Calculated properties

Task: estimate the r²SCAN result for CdAs4 (#14).
Answer: formation energy -0.08 eV per atom

Q: What does r2SCAN+rVV10 give for Ba2N (#164)?
A: The formation energy is -0.56 eV per atom.